{"formula": "AlZrTaC3", "sg": "C2/m", "xc": "LDA", "remark": "doubtful: it includes the strain energy of another functional's geometry", "ΔEf [eV/atom]": -0.3}
{"formula": "CsPbClI2", "sg": "Pmmm", "xc": "PET-OMAD-S (machine-learned potential)", "atomic volume [A^3/atom]": 42}